the gas-phase reaction CdEt2 → CdEt + Et was studied in a collision-limit estimate on ωB97M-V//PBE0-D3(BJ) (remark: not checked against measurements), where its maximum possible log10 k∞ at 200 °C, k∞ in s⁻¹ equals -6.4, its maximum possible log10 k∞ at 300 °C, k∞ in s⁻¹ equals -1.8 and its maximum possible log10 k∞ at 400 °C, k∞ in s⁻¹ equals 1.3. Within a collision-limit estimate on r²SCAN-D4//PBE0-D3(BJ), the gas-phase reaction WF5Br → WF5 + Br (remark: not checked against measurements) is found to have a maximum possible log10 k∞ at 200 °C, k∞ in s⁻¹ of -14.0, a maximum possible log10 k∞ at 300 °C, k∞ in s⁻¹ of -8.5 and a maximum possible log10 k∞ at 400 °C, k∞ in s⁻¹ of -4.7. Within a collision-limit estimate on r²SCAN-D4//PBE0-D3(BJ), the gas-phase reaction [Sn(OH)4]2 → 2 Sn(OH)4 (remark: not checked against measurements) is found to have a maximum possible log10 k∞ at 200 °C, k∞ in s⁻¹ of 5.8, a maximum possible log10 k∞ at 300 °C, k∞ in s⁻¹ of 8.3 and a maximum possible log10 k∞ at 400 °C, k∞ in s⁻¹ of 10.1. the gas-phase reaction SnMe(NMe2)3 → SnMe(NMe2)2 + NMe2 was studied in a collision-limit estimate on ωB97M(2)//PBE0-D3(BJ) (remark: not checked against measurements), where its maximum possible log10 k∞ at 200 °C, k∞ in s⁻¹ equals -8.0, its maximum possible log10 k∞ at 300 °C, k∞ in s⁻¹ equals -3.1 and its maximum possible log10 k∞ at 400 °C, k∞ in s⁻¹ equals 0.4.